We ran r2SCAN, for the best-conducting or the mean polarisation on RbMoO$_3$ (No. 221) and found that its lowest plasmon resonance energy (max-conductivity or avg. polarization) is 2.04 eV.

When ThTe$_2$Se (No. 63) is calculated with r2SCAN+rVV10, for the best-conducting or the mean polarisation (remark: above a zero of ε1 at 2.68 eV that is too damped to count), the lowest plasmon resonance energy (max-conductivity or avg. polarization) is 17.06 eV.

We ran r2SCAN, for the best-conducting or the mean polarisation on ordered CuSe$_{0.5}$S$_{0.5}$ (No. 187) and found that its lowest plasmon resonance energy (max-conductivity or avg. polarization) is 1.65 eV.

We ran r2SCAN, for the best-conducting or the mean polarisation on Ba$_2$PdO$_4$ (No. 139) (remark: above a zero of ε1 at 1.24 eV that is too damped to count) and found that its lowest plasmon resonance energy (max-conductivity or avg. polarization) is 2.30 eV.

When TaW$_2$Te$_6$ (No. 8) (wavelength: 633, thickness: 10) is calculated with r2SCAN, for the best-conducting or the mean polarisation, the lowest plasmon resonance energy (max-conductivity or avg. polarization) is 0.64 eV.

When Pd$_2$PtGa$_6$ (No. 164) is calculated with r2SCAN, for the best-conducting or the mean polarisation (remark: above a zero of ε1 at 2.91 eV that is too damped to count), the lowest plasmon resonance energy (max-conductivity or avg. polarization) is 14.83 eV.

We ran r2SCAN, for the best-conducting or the mean polarisation on CrB-type vanadium monoboride and found that its lowest plasmon resonance energy (max-conductivity or avg. polarization) is 12.04 eV.

We ran r2SCAN, for the best-conducting or the mean polarisation on KMo6S8 (R-3) (wavelength: 633, thickness: 10) (remark: above a zero of ε1 at 0.68 eV that is too damped to count) and found that its lowest plasmon resonance energy (max-conductivity or avg. polarization) is 20.31 eV.

We ran r2SCAN, for the best-conducting or the mean polarisation on Pt2PdSi (I4/mcm) and found that its lowest plasmon resonance energy (max-conductivity or avg. polarization) is 18.32 eV.

We ran r2SCAN+rVV10, for the best-conducting or the mean polarisation on HfTiCCl$_2$ (No. 164) and found that its lowest plasmon resonance energy (max-conductivity or avg. polarization) is 5.12 eV.

We ran r2SCAN, for the best-conducting or the mean polarisation on SrPt$_2$Al$_2$ (No. 139) and found that its lowest plasmon resonance energy (max-conductivity or avg. polarization) is 13.86 eV.

We ran r2SCAN+rVV10, for the best-conducting or the mean polarisation on AcGaO (I41/amd) and found that its lowest plasmon resonance energy (max-conductivity or avg. polarization) is 1.59 eV.

When Li$_2$PdGe (No. 216) is calculated with r2SCAN, for the best-conducting or the mean polarisation (remark: above a zero of ε1 at 2.91 eV that is too damped to count), the lowest plasmon resonance energy (max-conductivity or avg. polarization) is 14.27 eV.

We ran r2SCAN, for the best-conducting or the mean polarisation on AcTe3S (P4/nmm) (wavelength: 633, thickness: 10) and found that its lowest plasmon resonance energy (max-conductivity or avg. polarization) is 13.47 eV.

We ran r2SCAN, for the best-conducting or the mean polarisation on LuB$_6$ (lutetium hexaboride) (No. 221) and found that its lowest plasmon resonance energy (max-conductivity or avg. polarization) is 1.91 eV.

We ran r2SCAN, for the best-conducting or the mean polarisation on BiO (bismuth monoxide) (No. 166) (wavelength: 633, thickness: 10) and found that its lowest plasmon resonance energy (max-conductivity or avg. polarization) is 9.84 eV and its ħω at interband Im ε = 1 (best-conducting or mean polarization) is 1.22 eV.